Simulation summary

gaseous GeMe2(tBu), name: (tert-butyl)dimethylgermanium
functional: binary-encounter-Bethe (BEB) theory on G0W0 levels//ωB97X-D3(BJ)
remark: this method missed its lab check
maximum total electron ionization cross section σ_max: 22.7 Å²

gaseous PH2(NHtBu), name: (tert-butylamino)phosphine
functional: binary-encounter-Bethe (BEB) theory on G0W0 levels//ωB97X-D3(BJ)
remark: this method missed its lab check
maximum total electron ionization cross section σ_max: 18.7 Å²

gaseous NbF4(NEtMe), name: (ethylmethylamido)tetrafluoroniobium
functional: binary-encounter-Bethe (BEB) theory on Hartree-Fock orbitals with an ωB97M-V threshold
remark: not checked against measurements
maximum total electron ionization cross section σ_max: 15.9 Å²
electron kinetic energy at the ionisation cross-section peak (E_peak): 99 eV

gaseous CHF2I, name: difluoroiodomethane
functional: binary-encounter-Bethe (BEB) theory on Hartree-Fock orbitals with an ωB97M-V threshold
remark: this method missed its lab check
maximum total electron ionization cross section σ_max: 8.55 Å²